monoclinic Sc8Ir4ZnIn (C2/m) by r2SCAN meta-GGA → calculated band gap 0.00 eV
Sc2ZnAl2 (P4/mbm), (100) surface, 9.8 Å film by DFT-LDA (remark: doubtful: it includes the strain energy of another functional's geometry) → surface energy 1.73 J/m²
orthorhombic strontium selenate (SrSeO4) (Cmcm), (001) surface plane, 11.3-Å-thick slab by HSEsol → calculated smallest direct gap 6.225 eV
trigonal Cs2CoS2F (P-3m1), Co_S (q = 0), relative to the pure elements, supercell of 24 atoms by BLYP (remark: doubtful: it includes the strain energy of another functional's geometry) → defect formation energy 2.62 eV
Sc6SeS5 (C2/m), O substituting for S (site 2 of 3), 1 in 20 by r2SCAN meta-GGA → substitution energy -0.55 eV
(10-10) hexagonal Ca3Pd2In3Ge surface (P-62m), 13.1-Å-thick slab by r2SCAN+D3(BJ)-ATM → work function 3.08 eV
Mg2PN3 (Cmc21), Pd substituting for Mg, 1 in 12 by r2SCAN meta-GGA → calculated gap between filled and empty levels 1.383 eV
(010) monoclinic Hf5Zr2N2 surface (C2/m), 4.4-Å-thick slab by r2SCAN meta-GGA → mean distance to the nearest neighbour 2.252 Å, distance between the film's outermost nuclei 2.600 Å, shortest distance between two atoms 2.238 Å
YB6 (Pm-3m), (110) surface, 8.6 Å film by HISS → density of states within about 0.2 eV of the Fermi level 0.204 states/eV per atom
monoclinic Cd6SSe3Te2 (Pm), Sb_Te (site 1 of 2), sublattice concentration 1/8 by r2SCAN meta-GGA → calculated gap between filled and empty levels 0.000 eV
KNa3Cu4S4 (C2/m) by r2SCAN meta-GGA (remark: doubtful) → hole mass (harmonic mean over directions) 0.299 m_e
cinnabar-type mercury selenide (P3221), Mo_Hg, sublattice concentration 1/12 by r2SCAN+rVV10 (remark: doubtful) → substitution energy 1.23 eV
triclinic Mg2SiGeO6 (P1), V_Mg (q = 0) (6-fold site), relative to the pure elements, supercell of 30 atoms by rev-vdW-DF2 (remark: doubtful: it includes the strain energy of another functional's geometry) → defect formation energy 4.80 eV
monoclinic PdSnS4 (C2/m), Br_S (next to 1 Pd and 2 Sn), sublattice concentration 1/36 by DFT-LDA → net spin moment of the cell 0.943 μB, largest spin moment on one atom 0.280 μB
(110) tetragonal Ti2Pt2GaSb surface (I-42d), 6.4-Å-thick slab by r2SCAN meta-GGA → mean distance to the nearest neighbour 2.547 Å, distance between the film's outermost nuclei 4.816 Å, shortest distance between two atoms 2.499 Å
hexagonal ordered Zr3Ga0.5Al0.5 (P-6m2), V_Zr (q = 0) (site 2 of 2), relative to the pure elements, supercell of 24 atoms by rev-vdW-DF2 (remark: doubtful: it includes the strain energy of another functional's geometry) → defect formation energy 1.87 eV
monoclinic ScBi2SbTe6 (Pm), free-standing 2D crystal, thickness of 2 layers by PET-OMAD-S+D3(BJ) (machine-learned potential) → cleavage energy 0.72 J/m²
tetragonal Sr2RuCoSi2 (P-4m2), V_Sr (q = 0), relative to the pure elements, supercell of 24 atoms by GGA-PBEsol → defect formation energy 2.37 eV
monoclinic Lu4S5O3 (Cm) by r2SCAN meta-GGA → volume 18.8 Å³ per atom
orthorhombic GdLa3O (Cmmm), Y_Gd, sublattice concentration 1/6 by HSE06 hybrid DFT (remark: doubtful: it includes the strain energy of another functional's geometry) → substitution energy -0.09 eV
Au2Cu (I4/mmm), (001) surface, 21.9 Å film by r2SCAN meta-GGA → work function 4.94 eV
orthorhombic arsenic trisulfide (As2S3) (Pnma) by r2SCAN+D3(BJ) → lattice constant a 11.18 Å, lattice constant b 3.533 Å, lattice constant c 11.08 Å
InGa5AlSb7 (Cm) by HSE06 hybrid DFT → calculated widest gap near the Fermi level 0.779 eV, calculated gap between filled and empty levels 0.779 eV
La3CoAl3Sn2 (P31m), neutral Sn vacancy, 27-atom cell by HSE06 hybrid DFT → density of states within about 0.4 eV of the Fermi level 0.378 states/eV per atom
(100) tetragonal Sc4Ru3Co surface (I4/mmm), 4.4-Å-thick slab by r2SCAN+rVV10 → net moment 0.31 μB per atom
hexagonal Hf4ZnAlN2 (P-6m2) by HSE06 hybrid DFT → density of states within about 0.4 eV of the Fermi level 0.244 states/eV per atom
NiCu5Al2 (Fddd), Hg substituting for Al, 1 in 8 by r2SCAN meta-GGA → substitution energy 1.73 eV
WIr7 (Fm-3m), neutral W vacancy, 32-atom cell, Ir-rich by OFR2 (remark: doubtful: it includes the strain energy of another functional's geometry) → defect formation energy 0.99 eV
BaZn2Bi2 (I4/mmm), neutral Ba vacancy, 25-atom cell by HSE12s → density of states within about 0.4 eV of the Fermi level 0.262 states/eV per atom
tetragonal BaPt2As2 (I4/mmm), V_Pt (q = 0) (4-fold site), calculated in a cell of 30 atoms by r2SCAN meta-GGA → mean outward shift of the defect site's first shell of neighbours 0.216 Å, largest shift of a host atom 0.278 Å
orthorhombic Bi2Fe4O9 (Pbam), F_O (site 3 of 4), sublattice concentration 1/18 by r2SCAN meta-GGA (remark: not the ground state) → substitution energy -1.05 eV
(110) cubic HfPdAgIn surface (F-43m), 7.0-Å-thick slab by HSE06 hybrid DFT → calculated band gap 0.00 eV